## bare anatase TiO2(001), etch step CHF3(g) → CF2 (near the surface, with no covalent bond to it) + F (on 1 Ti) + H (on 1 O) (CHF3 breaking its C-F bond), 1.28 nm² cell
ωB97M-V//r2SCAN+rVV10 results
remark: not checked against measurements; a higher saddle may lie on the way; the saddle covers only a later part of the step; the saddle covers only part of the step
backward reaction barrier: 0.40 eV